DFT results

Crystal & Symmetry & System & Functional & Remark & Result \\
\hline
(110)-oriented tetragonal Fe$_3$CoNi surface & No. 99 & 6.9 Å thick film & r²SCAN & - & net spin moment 2.22 μB/atom \\
trigonal Hf$_5$TaC$_4$N$_2$ & No. 164 & neutral Hf vacancy ($\mathrm{V_{Hf}}$) (site 3 of 3), cell size N$_{atoms}$ = 36 & r2SCAN-L & - & mean density of states in a window of roughly ±0.4 eV centred on E$_F$ 0.193 states/eV per atom \\
tetragonal SrCd$_2$Ge$_2$ & No. 139 & - & r²SCAN & - & mean density of states in a window of roughly ±0.4 eV centred on E$_F$ 0.329 states/eV per atom \\
tetragonal Ba$_2$Pd$_3$AgSb$_4$ & No. 115 & neutral interstitial Ag ($\mathrm{Ag_{i}}$), 30-atom cell, chemical potentials of the pure elements & GGA-PBEsol & - & formation enthalpy 1.41 eV \\
TaMn2Ge & P4/mmm & Ga substituting for Ge, 25% Ga & PBEsol+DMFT & - & largest lasting magnetic moment of any d shell in the paramagnetic regime 0.634 μ_B; maximum equal-time d-shell moment 1.951 μ_B \\
Ir2InO6 & P-31m & neutral He interstitial, 27-atom cell, from the pure elements & SevenNet-l3i5 (machine-learned potential) & - & formation enthalpy 0.95 eV \\
AgGeSeS2 & C2/m & sheet, 2 layers & HSE06+D3(BJ) & - & calculated band gap E$_g$ 0.00 eV \\
monoclinic Zr$_8$CO$_3$ & No. 12 & neutral Zr vacancy ($\mathrm{V_{Zr}}$) (site 2 of 3), 36-atom cell, chemical potentials of the pure elements & r²SCAN & - & formation enthalpy 2.77 eV \\
trigonal Fe$_3$Co$_2$Ni$_5$ & No. 156 & - & SevenNet-l3i5 (machine-learned potential) & - & K$_0$ 223 GPa \\
Ag2CuSe4Sn & I-4 & Ag_i× defect, 32-atom supercell & LDA & - & mean density of states in a window of roughly ±0.4 eV centred on E$_F$ 0.471 states/eV per atom \\
L12 NbRh$_3$ & - & - & vdW-DF3-opt1 & - & mean density of states in a window of roughly ±0.2 eV centred on E$_F$ 0.574 states/eV per atom; Fermi-surface average of v$_F$ 5.208 10⁵ m/s \\
(10$\bar{1}$0)-oriented hexagonal TiFeP surface & No. 189 & 5.1 Å thick film & r²SCAN & - & calculated band gap E$_g$ 0.00 eV \\
Sn3Si4 & C2/m & neutral Sn-on-Si antisite (site 4 of 4), 42-atom cell & GGA-PBEsol & - & mean density of states in a window of roughly ±0.4 eV centred on E$_F$ 0.055 states/eV per atom \\
monoclinic Ga$_3$Al$_3$N$_5$P & No. 8 & N-site C ($\mathrm{C_{N}}$) (site 1 of 5), site fraction 1/15 & GGA-PBEsol & - & substitutional energy 1.94 eV \\
tetragonal Ta$_5$Se$_2$ & No. 139 & - & rev-vdW-DF2 & - & mean density of states in a window of roughly ±0.2 eV centred on E$_F$ 0.625 states/eV per atom \\
ZrTiSn & - & (001)-oriented film, thickness t ≈ 8 Å (ordered-cell indices) & GGA-PBEsol & - & calculated band gap E$_g$ 0.00 eV \\
monoclinic Cs$_5$H$_4$Br & No. 12 & neutral H vacancy ($\mathrm{V_{H}}$) (site 1 of 2), 30-atom cell, chemical potentials of the pure elements & GGA-PBEsol & - & formation enthalpy 0.77 eV \\
trigonal ScAgTe$_2$ & No. 164 & - & r2SCAN+D3(BJ)-ATM & - & mean atomic volume 26.0 Å3/atom \\
triclinic cupric tungstate & - & Cu-site Ti ($\mathrm{Ti_{Cu}}$), site fraction 1/4 & HSE & not the ground state & substitutional energy -5.22 eV \\
tetragonal Y$_2$HfN$_3$ & No. 139 & - & r2SCAN+SOC & - & formation energy from the elements -1.93 eV/atom \\
tetragonal KNaAuAsO$_4$ & No. 82 & - & optB86b-vdW & - & mean atomic volume 15.3 Å3/atom \\
(110)-oriented tetragonal Mg$_5$Pd$_4$In$_4$ surface & No. 87 & 8.6 Å thick film & r²SCAN & - & mean distance to the closest neighbouring atom 2.698 Å; extent of the slab's atomic coordinates along the surface normal 8.214 Å; shortest interatomic distance 2.675 Å \\
tetragonal CuMn$_4$GaSe$_8$ & No. 119 & Mn-site Ge ($\mathrm{Ge_{Mn}}$), site fraction 1/8 & GGA-PBEsol & - & lattice parameter a 7.364 Å; unit cell dimension c 10.40 Å; average bond length at the dopant site (6 nearest neighbors) 2.620 Å; volume change per atom 1.191 % \\
monoclinic HfAsO$_4$F & No. 12 & O-site Se ($\mathrm{Se_{O}}$) (site 1 of 3), site fraction 1/16 & HSE & - & calculated widest gap in the density of states around E$_F$ 4.388 eV; calculated energy gap between occupied and unoccupied states 4.388 eV \\
tetragonal Ag$_2$InAsTe$_4$ & No. 82 & - & HSE & - & calculated widest gap in the density of states around E$_F$ 1.138 eV; calculated energy gap between occupied and unoccupied states 1.138 eV \\
TiS3 & P21/m & Co substituting for Ti, 25% Co & rVV10 & - & cell spin magnetic moment 1 μ_B; highest spin moment of any atom 0.591 μ_B \\
monoclinic Na$_4$SiCN$_4$ & No. 12 & - & HSE12s & - & ΔE$_{mix}$ vs. C2/m Na$_2$CN$_2$ and C2/m Na$_2$SiN$_2$ 23.14 meV atom⁻¹ \\
(10$\bar{1}$0)-oriented hexagonal Sc$_2$InN surface & No. 194 & 14.0 Å thick film & LDA & doubtful: it includes the strain energy of another functional's geometry & surface energy γ 2.02 J/m² \\
monoclinic CoNi$_7$Si$_2$Ge$_2$ & No. 6 & Ni-site Al ($\mathrm{Al_{Ni}}$) (next to 1 Co, 1 Ge, 7 Ni and 4 Si), site fraction 1/14 & r²SCAN & - & lattice parameter a 5.059 Å; lattice constant b 3.740 Å; unit cell dimension c 7.163 Å; average bond length at the dopant site (13 nearest neighbors) 2.566 Å; volume change per atom 1.916 % \\
tetragonal HfTi$_5$Nb$_2$N$_8$ & No. 139 & neutral N vacancy ($\mathrm{V_{N}}$) (next to 1 Hf, 2 Nb and 3 Ti), 32-atom cell, chemical potentials of the pure elements & N12 & doubtful: it includes the strain energy of another functional's geometry & formation enthalpy 2.15 eV \\
WPt9Cu2 & P4/mmm & - & HSE & - & mean density of states in a window of roughly ±0.4 eV centred on E$_F$ 0.630 states/eV per atom \\
(11$\bar{2}$0)-oriented trigonal LiBaInCl$_6$ surface & No. 149 & 6.6 Å thick film & HISS & - & EA 3.50 eV \\